Simulation summary

- scandium niobate (ScNbO4) in P2_1/c: MACE-MPA-0 (machine-learned potential) bulk modulus B 197 GPa